Computed values

- Si: silicon with 1 O and 3 H added, in charge state −1, structure fad084: PBEsol E − E_start -0.99 eV